Computed values

Within PBEsol on r²SCAN+rVV10 geometries, a short-circuited TiN(111)/ZrO2(001)/TiN(111) capacitor with a polar Pca2_1 film and Ti-terminated electrodes (8 cation planes thick, rock-salt TiN strained to fit the film, abrupt single-domain model, polarization counted from cubic fluorite, with 1 O added for each outermost cation at its top interface, polarized away from the top interface) (remark: not checked against measurements; includes any change in the interface's reconstruction) is found to have an uncorrected change in energy on oxygen uptake by the stoichiometric interface, with O2 at 0 K as reference of -4.88 eV per O added.
a RuAl(110)/Pca2_1-Hf0.5Zr0.5O2(001)/RuAl(110) heterostructure under short-circuit boundary conditions (thickness 8 cation planes, ordered alloy, CsCl-structured RuAl at the film's in-plane lattice, abrupt single-domain model, polarization from the cubic fluorite reference, 1/2 O per outermost cation added at the top interface, P pointing down, away from the top interface) was studied in spin-polarized r²SCAN+rVV10 on geometries relaxed without spin (remark: not checked against measurements; includes any change in the interface's reconstruction), where its uncorrected change in energy on oxygen uptake by the stoichiometric interface, with O2 at 0 K as reference equals -3.66 eV per O added.